First-principles data

r2SCAN meta-GGA gives Ta at the coincidence interface of Mo(110) with β-Si3N4(0001) (one solute atom per 1.05 nm², matched at 15:2 surface cells, rotated by 19.5°, Si3N4 strained by 3.6% and 1.5%) (remark: not checked against measurements; an idealized interface, with no sites tried inside the Si3N4) a free-surface segregation energy from a substitutional site in bulk Mo (negative if bound) (solute on the Mo fracture surface) of 0.01 eV. LAK + Landauer transport predicts that the Σ3 (77-5)/(-1 -1 11)[1-10] asymmetric tilt grain boundary in rock-salt TiN (remark: the same calculation in r2SCAN missed its lab check on pure metals' clean boundaries) has a specific resistance of 1.97 fΩ m², a mean electron reflection probability (incident from the (77-5) grain) of 72.6 %, a mean electron reflection probability (incident from the (-1 -1 11) grain) of 68.7 % and a Landauer conductance per area of 0.3595 ×10¹⁵ S/m². r2SCAN meta-GGA gives a stack of SiO2 on Si(111) (model 2) (interface no. 2) (remark: one small model of the interface; the same calculation in HSE06 missed its lab check) a valence band offset (VBM of Si less that of amorphous SiO2) of 3.01 eV and a conduction band offset (CBM of amorphous SiO2 less that of Si) of 2.60 eV. PBE0-D3(BJ)//ωB97X-D3(BJ) predicts that the product complex of the gas-phase reaction Hf(N(CH3)2)3Cp + Si(OH)(NH2)3 → Hf(OSi(NH2)3)(N(CH3)2)2Cp + HN(CH3)2 (singlet; second reactant: a molecular model of a silanol on nitride; surface modeled: silicon nitride) (remark: not checked against measurements) has an enthalpy at 298 K relative to the separated reactants of -139.4 kJ/mol. r²SCAN+rVV10 on r²SCAN geometries predicts that brittle cleavage along a (111) sheet of Mo solutes occupying Cu lattice sites in cubic Cu [Fm3̄m] (Mo areal density 4.52 nm⁻², i.e. 1 per 4 in-plane primitive cells, uncharged cell, interlayer spacing 2.06 Å at the cut) (remark: not checked against measurements) has a change in the rigid work of separation per Mo atom (from the pure crystal's) of 0.10 eV, a peak traction (in rigid separation, estimated at r2SCAN's peak opening) of 24.7 GPa and a relative change in the peak traction (from the pure crystal's, estimated at r2SCAN's peak opening) of 2.6 %. DD-r²SCAN predicts that the F-H pair (F_{O}–Hᵢ) in Mg1 O1 (global-minimum configuration found for each charge state) (remark: not checked against measurements) has a lowest principal value of the elastic dipole (positive if it expands the crystal) (charge 0) of 8.6 eV, a middle principal value of the elastic dipole (positive if it expands the crystal) (charge 0) of 8.6 eV and a highest principal value of the elastic dipole (positive if it expands the crystal) (charge 0) of 19.4 eV. PBEsol on rescaled RPBE geometries predicts that Fᵢ migration in cubic Co [Fm3̄m] (ferromagnetic state) (remark: not checked against measurements) has a migration barrier for diffusion in three dimensions (without zero-point energy) of 0.64 eV and a migration barrier for diffusion in three dimensions (with zero-point energy from RPBE) of 0.61 eV. r2SCAN meta-GGA gives an H atom in an interstitial site at the Σ5 (210) symmetric tilt grain boundary with tilt axis [001] in L12 Al₃Sc (most stable interstitial site, solute coverage of 1 atom per 1.12 nm²) (remark: not checked against measurements) a segregation energy from an interstitial site in bulk Al3Sc (negative if bound) of -0.47 eV. ωB97M-V//ωB97X-D3(BJ) predicts that the gas-phase ion-pair formation e⁻ + c-C4F7 → c-C4F6⁺ + F⁻ + e⁻ (parent molecule: heptafluorocyclobutyl radical) (remark: not checked against measurements) has a thermochemical threshold energy at 0 K of 9.90 eV. rev-vdW-DF2 gives CH2CHCHC adsorbed on Si-terminated C54-TiSi2(111) (remark: this method missed its lab check; the surface itself rearranges) a formation energy (against CH4(g) and H2(g)) of 4.23 eV. r²SCAN+rVV10 predicts that the band of the Hf-Cl stretch of Cl bonded to Hf (one mode per cell) at the reacting site after the step HfCl4 → HfCl3* + Cl* on bare monoclinic HfO2(-111) (1.3 nm² cell) (remark: the product may have lower forms) has a mean length of the stretching bonds of 2.311 Å and a Cartesian force constant between the bond's two atoms (along the bond) of 16.0 eV/Å². HSE06 ΔSCF on r²SCAN geometries predicts that a Zn atom (neighbours O at 1.90, 2.11, 2.12, 2.14 and 2.18 Å; nearest metal Ga at 2.82 Å) in amorphous InGaZnO4 (defect-free, quenched sample 2) (remark: not checked against measurements; a learned potential made the glass) has a core-level Zn 2p binding-energy shift (relative to its element's mean in the defect-free film) of 0.00 eV. B2GP-PLYP-D3(BJ)//ωB97X-D3(BJ) predicts that the gas-phase dissociative electron attachment e⁻ + SiH2F(NsBu2) → SiH2(NsBu2) + F⁻ (remark: not checked against measurements) has a thermochemical threshold energy at 0 K of 3.27 eV. HSE06 at r²SCAN's lattice gives the Ga-H pair (Ga_{Al}–Hᵢ) in alpha-Al₂O₃ (q = -1, point group C3) a bond length H-Ga (at the defect) of 1.582 Å. transition-state theory on rev-vdW-DF2//r²SCAN+rVV10 predicts that the reaction N-H* + Hf(NO3)4 → N-Hf(NO3)3* + HNO3 at a full inhibitor layer of acetylacetone (enol) (bound by Hacac + NH2* → C5H7O2* + NH3; 3.4 per nm²), less one molecule per cell, on a-Si₃N₄ with an areal density of 4.3 per nm² for NH₂ and 4.3 per nm² for NH (surface cell area 1.16 nm², p = 10 Pa) (remark: not checked against measurements; from a constrained structure, not a true saddle; its edge-sharing tetrahedra may be unusually reactive; one patch of a glass that a learned potential made; the slab has a lower form; the true top may be higher; with estimated vibrations) has a Arrhenius activation energy of the reaction from the adsorbed state (250 °C) of 2.81 eV, a log10 of the rate constant of the reaction from the adsorbed state in s⁻¹ (250 °C) of -14.0 and a log10 of the reaction probability per collision (250 °C) of -20.7. r2SCAN meta-GGA gives an O atom (bonded to 4 In at 2.17 to 2.33 Å) in In₂O₃ (amorphous) (quenched structure 1, no defects) (remark: such values missed their lab check; a learned potential made the glass) a quadrupole coupling C_Q of ¹⁷O of 2.50 MHz and a field-gradient asymmetry η of 0.64.